First-principles data

[MS0] tetragonal Ga2La3 (I4/mmm, tetragonal), cell parameters taken from La3Cd2: near-Fermi-level density of states (DOS, window half-width ≈ 0.2 eV) = 1.168 states/eV per atom
[LDA] orthorhombic Cu3Ag (Pmmm, orthorhombic), cell parameters taken from NiCu3: near-Fermi-level density of states (DOS, window half-width ≈ 0.2 eV) = 0.270 states/eV per atom, mean carrier speed at the Fermi energy = 10.17 10⁵ m/s
[PBEsol] CaCrF6 (R-3m): near-Fermi-level density of states (DOS, window half-width ≈ 0.2 eV) = 0.800 states/eV per atom, spin polarization near the Fermi level = 100 %, highest spin magnetic moment among all atomic sites = 1.701 μB
[TPSS] tetragonal Cu2HfTiGe4 (P4mm, tetragonal), cell parameters taken from TiTaCu2Ge4: near-Fermi-level density of states (DOS, window half-width ≈ 0.2 eV) = 0.426 states/eV per atom
[HISS] Cd4SnSe2Te3 (R3m): near-Fermi-level density of states (DOS, window half-width ≈ 0.2 eV) = 0.118 states/eV per atom
[SCAN] B1 tantalum(IV) carbide, -1% equibiaxial strain in (110): near-Fermi-level density of states (DOS, window half-width ≈ 0.2 eV) = 0.296 states/eV per atom, mean carrier speed at the Fermi energy = 9.992 10⁵ m/s
[PBEsol] cubic TiWTa2 (Fm-3m, cubic): near-Fermi-level density of states (DOS, window half-width ≈ 0.2 eV) = 1.428 states/eV per atom, direction-averaged ωp = 7.845 eV, ρ0λ averaged over transport directions = 4.287 10⁻¹⁶ Ω m²
[WC] tetragonal RuMo2Ti (I4/mmm, tetragonal): near-Fermi-level density of states (DOS, window half-width ≈ 0.2 eV) = 0.519 states/eV per atom
[HSE06] SrSi (R-3m): near-Fermi-level density of states (DOS, window half-width ≈ 0.2 eV) = 0.456 states/eV per atom, mean carrier speed at the Fermi energy = 5.118 10⁵ m/s
[r2SCAN+rVV10] MgNi3S4 (P-43m), +1.5% shear strain between [001] and [110]: near-Fermi-level density of states (DOS, window half-width ≈ 0.2 eV) = 0.776 states/eV per atom, strain energy per atom = 0.306 meV atom⁻¹, tangential stress = 0.382 GPa
[r2SCAN] V2Fe (C2/c), on the lattice of Mn2Fe: near-Fermi-level density of states (DOS, window half-width ≈ 0.2 eV) = 1.043 states/eV per atom
[rev-vdW-DF2] Mg2CdNi3Zn2 (Immm): near-Fermi-level density of states (DOS, window half-width ≈ 0.2 eV) = 0.343 states/eV per atom